According to PET-OMAD-S (machine-learned potential), TaNbN2 [P-6m2] has an energy measured from that of the Amm2 ordering with an unlike-pair fraction of 58% of 0.832 meV atom⁻¹.